DFT results

With r2SCAN on HSE06 geometries, we obtain for Co incorporated on the Hf sublattice in ordered Hf0.5Zr0.5O2 [Pc] (polar orthorhombic phase, Hf and Zr in alternate (001) planes, charge 0, spin 5/2, about C1 symmetry, nucleus: O with 1 Hf at 2.02 Å, 1 Co at 2.09 Å and 1 Zr at 2.12 Å, 2.09 Å from the atom with the most spin) (remark: a lower, rearranged state exists; in a test radical the isotropic part was over 25% off the all-electron value) a ¹⁷O isotropic hyperfine coupling constant of -13.0 MHz and a ¹⁷O anisotropic hfi parameter (A∥ − a)/2 of -3.93 MHz.
With HSE06 hybrid DFT, we obtain for Sr incorporated on the Hf sublattice in monoclinic HfO2 [P2_1/c] (charge -1, spin 1/2, about C1 symmetry, nucleus: O with 2 Hf at 2.02 to 2.09 Å, 1 O at 2.09 Å and 1 Sr at 2.38 Å, with the most spin) (remark: this charge is never the stable one) a ¹⁷O isotropic hyperfine coupling constant of -53.6 MHz, a ¹⁷O anisotropic hfi parameter (A∥ − a)/2 of -91.4 MHz, a ¹⁷O quadrupole coupling constant of -9.25 MHz, an asymmetry parameter of the electric-field-gradient (EFG) tensor of 0.29, a net unpaired spin inside the atomic Voronoi polyhedron of 0.561 electrons and an atomic s spin population ρ_s (PAW sphere) of 0.010 electrons.
Calculations on Y on Zr's site in monoclinic ZrO2 [P21/c] (charge 0, spin 1/2, about C1 symmetry, nucleus: O with 2 Zr at 2.17 to 2.19 Å and 1 Y at 2.37 Å, with the most spin) with r2SCAN on HSE06 geometries (remark: a lower, rearranged state exists; in a test radical the isotropic part was over 25% off the all-electron value) yield a ¹⁷O isotropic hyperfine coupling constant of -78.6 MHz and a ¹⁷O anisotropic hfi parameter (A∥ − a)/2 of -102 MHz.
Calculations on Mg incorporated on the Ge sublattice in alpha-quartz GeO2 (charge -1, spin 1/2, about C2 symmetry, nucleus: O with 2 Ge at 1.74 to 1.75 Å, 2.93 Å from the atom with the most spin, mean of 2 alike) with r2SCAN on HSE06 geometries (remark: in a test radical the isotropic part was over 25% off the all-electron value) yield a ¹⁷O isotropic hyperfine coupling constant of -0.14 MHz and a ¹⁷O anisotropic hfi parameter (A∥ − a)/2 of -4.13 MHz.
With PBEsol on HSE06 geometries, we obtain for Hf incorporated on the Y sublattice adjacent to the Y vacancy in cubic Y2O3 (charge -1, spin 1/2, on the Y site with 6 O at a mean 2.28 Å and the Y site with 6 O at a mean 2.28 Å, about C1 symmetry, nucleus: O with 3 Y at 2.14 to 2.21 Å, 3.18 Å from the atom with the most spin) (remark: this charge is never the stable one) a ¹⁷O isotropic hyperfine coupling constant of -3.24 MHz, a ¹⁷O anisotropic hfi parameter (A∥ − a)/2 of -9.82 MHz, a ¹⁷O quadrupole coupling constant of -2.01 MHz and a net unpaired spin inside the atomic Voronoi polyhedron of 0.069 electrons.
Calculations on Y incorporated on the Al sublattice adjacent to Zr incorporated on the Al sublattice in alpha-Al2O3 (charge -1, spin 1, about C1 symmetry, nucleus: O with 2 Al at 1.74 to 1.83 Å, 1 Zr at 2.10 Å and 1 Y at 2.21 Å, 2.1 Å from the atom with the most spin) with DD-PBE0 on HSE06 geometries yield a ¹⁷O isotropic hyperfine coupling constant of 3.56 MHz, a ¹⁷O anisotropic hfi parameter (A∥ − a)/2 of 1.70 MHz, a ¹⁷O quadrupole coupling constant of -2.21 MHz and a net unpaired spin inside the atomic Voronoi polyhedron of 0.099 electrons.
With HSE06 hybrid DFT, we obtain for Y incorporated on the Zr sublattice in tetragonal ZrSiO4 [I4_1/amd] (charge 0, spin 1/2, about C1 symmetry, nucleus: O with 1 Si at 1.64 Å and 2 Zr at 2.16 to 2.28 Å, 2.69 Å from the atom with the most spin) (remark: the defect's images may have set the spin's place) a ¹⁷O isotropic hyperfine coupling constant of -4.91 MHz, a ¹⁷O anisotropic hfi parameter (A∥ − a)/2 of -2.56 MHz, a ¹⁷O quadrupole coupling constant of 3.27 MHz, an asymmetry parameter of the electric-field-gradient (EFG) tensor of 0.81, a net unpaired spin inside the atomic Voronoi polyhedron of 0.013 electrons and an atomic s spin population ρ_s (PAW sphere) of 0.001 electrons.
Calculations on Fe on Hf's site in HfSiO4 [I41/amd] (charge +1, spin 7/2, about C1 symmetry, nucleus: O with 1 Si at 1.63 Å, 1 Fe at 2.03 Å and 1 Hf at 2.13 Å, 2.03 Å from the atom with the most spin) with DD-PBE0 on HSE06 geometries yield a ¹⁷O isotropic hyperfine coupling constant of -8.14 MHz, a ¹⁷O anisotropic hfi parameter (A∥ − a)/2 of -2.78 MHz, a ¹⁷O quadrupole coupling constant of 3.09 MHz and a net unpaired spin inside the atomic Voronoi polyhedron of 0.123 electrons.
Calculations on Ti on Mg's site next to a vacancy of O in MgO [Fm-3m] (charge -1, spin 3/2, about C4v symmetry, nucleus: O with 5 Mg at 2.01 to 2.12 Å and 1 Ti at 2.24 Å, 2.24 Å from the atom with the most spin, mean of 4 alike) with PBEsol on HSE06 geometries (remark: not a gapped ground state in this method) yield a ¹⁷O isotropic hyperfine coupling constant of -1.00 MHz, a ¹⁷O anisotropic hfi parameter (A∥ − a)/2 of 1.35 MHz, a ¹⁷O quadrupole coupling constant of 0.39 MHz and a net unpaired spin inside the atomic Voronoi polyhedron of 0.066 electrons.
With PBEsol on HSE06 geometries, we obtain for vanadium incorporated on the Ti sublattice in anatase TiO2 (charge -1, spin 1, about C2v symmetry, nucleus: O with 2 Ti at 1.88 to 1.89 Å and 1 V at 2.07 Å, 2.07 Å from the atom with the most spin) a ¹⁷O isotropic hyperfine coupling constant of 1.36 MHz, a ¹⁷O anisotropic hfi parameter (A∥ − a)/2 of -1.26 MHz, a ¹⁷O quadrupole coupling constant of 1.31 MHz and a net unpaired spin inside the atomic Voronoi polyhedron of 0.015 electrons.
Calculations on Ru incorporated on the Zn sublattice in wurtzite ZnO (charge 0, spin 2, about Cs symmetry, nucleus: O with 3 Zn at 1.95 to 1.96 Å and 1 Ru at 2.19 Å, 2.19 Å from the atom with the most spin, mean of 2 alike) with r2SCAN on HSE06 geometries (remark: in a test radical the isotropic part was over 25% off the all-electron value) yield a ¹⁷O isotropic hyperfine coupling constant of -20.1 MHz and a ¹⁷O anisotropic hfi parameter (A∥ − a)/2 of -2.52 MHz.
With PBEsol on HSE06 geometries, we obtain for Ge on Si's site next to interstitial Na in alpha-quartz SiO2 [P3221] (charge 0, spin 1/2, about C1 symmetry, nucleus: O with 1 Si at 1.59 Å and 1 Ge at 1.82 Å, 1.82 Å from the atom with the most spin) (remark: this charge is never the stable one) a ¹⁷O isotropic hyperfine coupling constant of -119 MHz, a ¹⁷O anisotropic hfi parameter (A∥ − a)/2 of -27.0 MHz and a net unpaired spin inside the atomic Voronoi polyhedron of 0.170 electrons.